Simulation summary

Crystal & Symmetry & System & Method & Remark & Effective mass of electrons [m0] \\
\hline
In$_2$AlP$_2$Sb & I-4m2 & - & PW91 & doubtful: the gap is so narrow that the bands may be inverted & 0.04 \\
BaSrZr$_2$O$_6$ & Fm-3m & on the lattice of BaSrTi2O6 & rSCAN & - & 0.45 \\